Calculated properties

isolated neutral He–Zr diatomic system, lowest electronic state found by scalar-relativistic r2SCAN → energy of the next electron configuration found above the lowest (0.1 Å apart) 0.24 eV, energy of the next electron configuration found above the lowest (0.125 Å apart) 0.25 eV, energy of the next electron configuration found above the lowest (0.15 Å apart) 0.29 eV, energy of the next electron configuration found above the lowest (0.2 Å apart) 0.13 eV, energy of the next electron configuration found above the lowest (0.25 Å apart) 0.26 eV, energy of the next electron configuration found above the lowest (0.3 Å apart) 0.36 eV
isolated neutral Be–Ru diatomic system, lowest electronic state found by scalar-relativistic r2SCAN → energy of the next electron configuration found above the lowest (1 Å apart) 0.40 eV, energy of the next electron configuration found above the lowest (1.1 Å apart) 0.62 eV, energy of the next electron configuration found above the lowest (1.2 Å apart) 0.79 eV, energy of the next electron configuration found above the lowest (1.3 Å apart) 0.12 eV, energy of the next electron configuration found above the lowest (1.4 Å apart) 0.58 eV, energy of the next electron configuration found above the lowest (1.5 Å apart) 0.49 eV
isolated neutral Y–W diatomic system, lowest electronic state found by scalar-relativistic r2SCAN → energy of the next electron configuration found above the lowest (1.6 Å apart) 0.42 eV, energy of the next electron configuration found above the lowest (1.8 Å apart) 0.62 eV, energy of the next electron configuration found above the lowest (2 Å apart) 0.63 eV, energy of the next electron configuration found above the lowest (2.2 Å apart) 0.59 eV
isolated neutral V–In diatomic system, lowest electronic state found by scalar-relativistic r2SCAN → energy of the next electron configuration found above the lowest (1.6 Å apart) 0.02 eV, energy of the next electron configuration found above the lowest (1.8 Å apart) 0.42 eV, energy of the next electron configuration found above the lowest (2 Å apart) 0.46 eV, energy of the next electron configuration found above the lowest (2.2 Å apart) 0.52 eV, energy of the next electron configuration found above the lowest (2.4 Å apart) 0.51 eV
an isolated pair of neutral O and Cu atoms, lowest electronic state found by scalar-relativistic r2SCAN → energy of the next electron configuration found above the lowest (1.1 Å apart) 0.12 eV, energy of the next electron configuration found above the lowest (1.2 Å apart) 0.35 eV, energy of the next electron configuration found above the lowest (1.3 Å apart) 0.54 eV, energy of the next electron configuration found above the lowest (1.4 Å apart) 0.71 eV, energy of the next electron configuration found above the lowest (1.5 Å apart) 0.86 eV
isolated neutral Ca–Ba diatomic system, lowest electronic state found by scalar-relativistic r2SCAN → energy of the next electron configuration found above the lowest (0.25 Å apart) 0.82 eV, energy of the next electron configuration found above the lowest (0.3 Å apart) 0.23 eV, energy of the next electron configuration found above the lowest (0.5 Å apart) 0.14 eV, energy of the next electron configuration found above the lowest (1.1 Å apart) 0.31 eV, energy of the next electron configuration found above the lowest (1.2 Å apart) 0.99 eV, energy of the next electron configuration found above the lowest (1.3 Å apart) 0.18 eV
an isolated pair of neutral V and Xe atoms, lowest electronic state found by scalar-relativistic r2SCAN → energy of the next electron configuration found above the lowest (2.6 Å apart) 0.21 eV, energy of the next electron configuration found above the lowest (2.8 Å apart) 0.15 eV, energy of the next electron configuration found above the lowest (3 Å apart) 0.11 eV
isolated neutral Li–V diatomic system, lowest electronic state found by scalar-relativistic r2SCAN → energy of the next electron configuration found above the lowest (1.8 Å apart) 0.02 eV, energy of the next electron configuration found above the lowest (2 Å apart) 0.23 eV, energy of the next electron configuration found above the lowest (2.2 Å apart) 0.39 eV
isolated neutral Ga–Au diatomic system, lowest electronic state found by scalar-relativistic r2SCAN → energy of the next electron configuration found above the lowest (0.35 Å apart) 0.91 eV, energy of the next electron configuration found above the lowest (0.4 Å apart) 0.85 eV, energy of the next electron configuration found above the lowest (1 Å apart) 1 eV, energy of the next electron configuration found above the lowest (1.1 Å apart) 0.46 eV, energy of the next electron configuration found above the lowest (1.2 Å apart) 0.08 eV, energy of the next electron configuration found above the lowest (1.3 Å apart) 0.48 eV
an isolated pair of neutral Cu and Re atoms, lowest electronic state found by scalar-relativistic r2SCAN → energy of the next electron configuration found above the lowest (2 Å apart) 0.39 eV, energy of the next electron configuration found above the lowest (2.2 Å apart) 0.51 eV
isolated neutral O–Xe diatomic system, lowest electronic state found by scalar-relativistic r2SCAN → energy of the next electron configuration found above the lowest (0.2 Å apart) 0.06 eV, energy of the next electron configuration found above the lowest (0.3 Å apart) 0.57 eV, energy of the next electron configuration found above the lowest (0.6 Å apart) 0.62 eV, energy of the next electron configuration found above the lowest (0.7 Å apart) 0.89 eV, energy of the next electron configuration found above the lowest (2 Å apart) 0.67 eV, energy of the next electron configuration found above the lowest (2.2 Å apart) 0.43 eV
isolated neutral Na–Zn diatomic system, lowest electronic state found by scalar-relativistic r2SCAN → energy of the next electron configuration found above the lowest (1.8 Å apart) 0.19 eV, energy of the next electron configuration found above the lowest (2 Å apart) 0.37 eV, energy of the next electron configuration found above the lowest (2.2 Å apart) 0.56 eV, energy of the next electron configuration found above the lowest (2.4 Å apart) 0.74 eV, energy of the next electron configuration found above the lowest (2.6 Å apart) 0.91 eV
isolated neutral Li–K diatomic system, lowest electronic state found by scalar-relativistic r2SCAN → energy of the next electron configuration found above the lowest (0.8 Å apart) 0.82 eV, energy of the next electron configuration found above the lowest (0.9 Å apart) 0.99 eV, energy of the next electron configuration found above the lowest (1 Å apart) 0.94 eV, energy of the next electron configuration found above the lowest (1.1 Å apart) 0.81 eV, energy of the next electron configuration found above the lowest (1.2 Å apart) 0.68 eV, energy of the next electron configuration found above the lowest (1.3 Å apart) 0.56 eV
an isolated pair of neutral Fe and Ni atoms, lowest electronic state found by scalar-relativistic r2SCAN → energy of the next electron configuration found above the lowest (1.4 Å apart) 0.69 eV, energy of the next electron configuration found above the lowest (1.5 Å apart) 0.36 eV, energy of the next electron configuration found above the lowest (1.6 Å apart) 0.21 eV, energy of the next electron configuration found above the lowest (1.8 Å apart) 0.09 eV, energy of the next electron configuration found above the lowest (2 Å apart) 0.02 eV
an isolated pair of neutral Fe and Rb atoms, lowest electronic state found by scalar-relativistic r2SCAN → energy of the next electron configuration found above the lowest (2.2 Å apart) 0.18 eV, energy of the next electron configuration found above the lowest (2.4 Å apart) 0.12 eV, energy of the next electron configuration found above the lowest (2.6 Å apart) 0.07 eV
isolated neutral B–Hg diatomic system, lowest electronic state found by scalar-relativistic r2SCAN → energy of the next electron configuration found above the lowest (1.5 Å apart) 0.52 eV, energy of the next electron configuration found above the lowest (1.6 Å apart) 0.59 eV, energy of the next electron configuration found above the lowest (1.8 Å apart) 0.84 eV, energy of the next electron configuration found above the lowest (2.2 Å apart) 0.79 eV
isolated neutral Ga–Ba diatomic system, lowest electronic state found by scalar-relativistic r2SCAN → energy of the next electron configuration found above the lowest (0.8 Å apart) 0.15 eV, energy of the next electron configuration found above the lowest (0.9 Å apart) 0.59 eV, energy of the next electron configuration found above the lowest (1 Å apart) 0.86 eV, energy of the next electron configuration found above the lowest (1.1 Å apart) 0.95 eV, energy of the next electron configuration found above the lowest (1.6 Å apart) 0.99 eV, energy of the next electron configuration found above the lowest (1.8 Å apart) 0.71 eV
isolated neutral Ni–W diatomic system, lowest electronic state found by scalar-relativistic r2SCAN → energy of the next electron configuration found above the lowest (0.35 Å apart) 0.32 eV, energy of the next electron configuration found above the lowest (0.5 Å apart) 0.86 eV, energy of the next electron configuration found above the lowest (0.6 Å apart) 0.56 eV, energy of the next electron configuration found above the lowest (0.7 Å apart) 0.61 eV, energy of the next electron configuration found above the lowest (0.9 Å apart) 0.92 eV, energy of the next electron configuration found above the lowest (1 Å apart) 0.68 eV
isolated neutral Si–Hg diatomic system, lowest electronic state found by scalar-relativistic r2SCAN → energy of the next electron configuration found above the lowest (0.9 Å apart) 0.96 eV, energy of the next electron configuration found above the lowest (1 Å apart) 0.45 eV, energy of the next electron configuration found above the lowest (2.4 Å apart) 0.90 eV
isolated neutral Ne–Y diatomic system, lowest electronic state found by scalar-relativistic r2SCAN → energy of the next electron configuration found above the lowest (3 Å apart) 0.10 eV, energy of the next electron configuration found above the lowest (3.25 Å apart) 0.07 eV
isolated neutral Zn–Lu diatomic system, lowest electronic state found by scalar-relativistic r2SCAN → energy of the next electron configuration found above the lowest (0.35 Å apart) 0.80 eV, energy of the next electron configuration found above the lowest (0.4 Å apart) 0.12 eV, energy of the next electron configuration found above the lowest (0.45 Å apart) 0.50 eV, energy of the next electron configuration found above the lowest (0.5 Å apart) 0.56 eV, energy of the next electron configuration found above the lowest (0.7 Å apart) 0.63 eV, energy of the next electron configuration found above the lowest (0.8 Å apart) 0.95 eV
isolated neutral Cu–W diatomic system, lowest electronic state found by scalar-relativistic r2SCAN → energy of the next electron configuration found above the lowest (1 Å apart) 0.26 eV, energy of the next electron configuration found above the lowest (1.1 Å apart) 0.01 eV, energy of the next electron configuration found above the lowest (1.2 Å apart) 0.34 eV, energy of the next electron configuration found above the lowest (1.3 Å apart) 0.71 eV, energy of the next electron configuration found above the lowest (1.4 Å apart) 0.87 eV, energy of the next electron configuration found above the lowest (2 Å apart) 0.99 eV
isolated neutral Pd–Ta diatomic system, lowest electronic state found by scalar-relativistic r2SCAN → energy of the next electron configuration found above the lowest (1.5 Å apart) 0.76 eV, energy of the next electron configuration found above the lowest (1.6 Å apart) 0.87 eV, energy of the next electron configuration found above the lowest (1.8 Å apart) 0.63 eV, energy of the next electron configuration found above the lowest (2 Å apart) 0.37 eV, energy of the next electron configuration found above the lowest (2.2 Å apart) 0.23 eV
isolated neutral Mg–Ta diatomic system, lowest electronic state found by scalar-relativistic r2SCAN → energy of the next electron configuration found above the lowest (1.5 Å apart) 0.30 eV, energy of the next electron configuration found above the lowest (1.6 Å apart) 0.26 eV, energy of the next electron configuration found above the lowest (1.8 Å apart) 0.23 eV, energy of the next electron configuration found above the lowest (2 Å apart) 0.03 eV, energy of the next electron configuration found above the lowest (2.2 Å apart) 0.21 eV, energy of the next electron configuration found above the lowest (2.4 Å apart) 0.19 eV